{"compound": "Hg4MgS5SeZn", "space_group": "Cm, No. 8", "method": "DFT (LDA)", "remark": "doubtful: it includes the strain energy of another functional's geometry", "energy relative to the composition-weighted average of MgZn5S5Se and MgHg5S5Se in their Cm forms [meV per atom]": 3.679}